MgIr2 (space group P63/mmc), r2SCAN structure / HSE / mean Fermi velocity: 5.80 ×10⁵ m/s
InAs (space group F-43m), Ge on As's site at the antiphase boundary on (110), after sliding sideways from the ideal structure, charge -1 / r²SCAN / Bader charge of Ge (on the site nearest the fault plane): -0.27 e / distance from Ge to its nearest atom (on the site nearest the fault plane): 2.458 Å / Bader charge of Ge (far from the fault): -0.55 e / distance from Ge to its nearest atom (far from the fault): 2.586 Å
aqueous conversion of [Ga(C2H8N2)(OH)(H2O)3]²⁺ (octahedral, singlet, ligand bound by 2 amine N) to [Ga(C2H9N2)(OH)2(H2O)2]²⁺ (trigonal bipyramidal, singlet, ligand bound by 1 amine N, protonated at amine N), balanced by liquid water; ligand, in any protonation state: ethylenediamine / LC-ωPBE-D3(BJ)/SMD//B3LYP-D4 with no outer waters (remark: not checked against measurements) / standard Gibbs energy change at 25 °C: 10.6 kJ/mol
C in place of one Ru atom 2.3 Å below the stepped Ru(10-15) surface, C relaxes off the site / r2SCAN+rVV10 on rescaled rev-vdW-DF2 geometries (remark: the same calculation in rev-vdW-DF2 missed its lab check on pure metals) / substitution energy (C taken from gaseous CH4 minus 2 H2, Ru returned to solid Ru): 3.06 eV / segregation energy (from the like site 3.9 Å deep, negative if this site is favored): -1.44 eV
the gas-phase dissociation PHEt → PH + C2H5 / CCSD(T)//ωB97X-D3(BJ) (remark: not checked against measurements) / bond dissociation energy at 0 K: 2.71 eV
single F-for-Ta substitution 3.3 Å deep in the N-terminated ε-TaN(10-11) slab, structural relaxation displaces fluorine from the site / r2SCAN+rVV10 on rescaled rev-vdW-DF2 geometries (remark: the same calculation in rev-vdW-DF2 missed its lab check on pure metals) / substitution energy (F taken from gaseous HF minus ½ H2, Ta returned to solid Ta): 4.36 eV
surface reaction CH3* + O* ⟶ CH2* + OH* on the Rh(111) slab / harmonic transition-state theory on rev-vdW-DF2 (remark: this method missed its lab check on barriers) / log10 of the forward rate constant in s⁻¹ (200 °C, per site at unit coverages): 0.4 / log10 of the forward rate constant in s⁻¹ (300 °C, per site at unit coverages): 2.6 / log10 of the forward rate constant in s⁻¹ (400 °C, per site at unit coverages): 4.2 / log10 of the backward rate constant in s⁻¹ (300 °C, per site at unit coverages): 3.2
non-crystalline Al2O3 with 7.2 surface OH groups per square nanometer, full inhibitor layer of pivalic acid (bound by tBuCOOH + OH* → C5H9O2* + H2O), 3.6 molecules per nm² in a 1.11 nm² surface cell / rev-vdW-DF2//r2SCAN+rVV10 (remark: r2SCAN+rVV10 missed its lab check on layers' densities and losses; one patch of a glass that a learned potential made; the slab has a lower form) / mean reaction energy per molecule: -0.47 eV / reaction energy of putting back the most weakly held molecule: -0.04 eV
formation of the SO2(OH)⁺/F⁻ ion pair in electron collisions with free FSO3H molecules, parent molecule: fluorosulfonic acid / PBE0-D3(BJ)//ωB97X-D3(BJ) (remark: not checked against measurements) / thermochemical threshold energy at 0 K: 10.83 eV
unfunctionalized Cu2O(111), ordered monolayer of the alcohol C4H10O (R-OH → RO* + H*, R = butyl, H* on a surface anion), Γ = 4.84 molecules nm⁻², 3/cell / BEEF-vdW on rev-vdW-DF2 geometries (remark: this kind of calculation missed its lab check; such changes were mostly too negative; a non-stoichiometric surface may be more stable; not every molecule is bonded to the surface; protons moved, so the layer isn't quite the equation's product; includes a rearrangement of the surface) / change in work function on coating (the step in the vacuum level, with no band bending): -1.62 eV
Si–N bond-breaking reaction between NH3 and SiF3-NHSiH3 (silicon nitride in the cluster approximation) under aqueous conditions, microsolvated by 3 extra waters, 1 mol/L etchant, associative route / ωB97M-V/C-PCM//B3LYP-D4 (remark: this method missed its lab check) / Gibbs energy of the fourth transition state relative to the separated reactants (Si-N breaks, 25 °C): -6.4 kJ/mol / Gibbs energy of the product complex relative to the separated reactants (25 °C): -28.4 kJ/mol
In-Ga-Zn oxide (amorphous, 4:2:3 metal atomic ratio), Zn atom (bonded to 4 O at 1.93 to 2.00 Å), quenched sample no. 2, free of defects / r2SCAN with semicore states (remark: such values missed their lab check; a learned potential made the glass) / quadrupole coupling C_Q of ⁶⁷Zn: 15.5 MHz